Simulation summary

Crystal	Space group	System	Method	Remark	Calculated band gap [eV]
SnGeSb4Te8	P2/m	-1.5% uniaxial strain along [100]	HSE06@PBE	doubtful: the step to a band edge, which was taken from another method's bands, may not hold here	0.42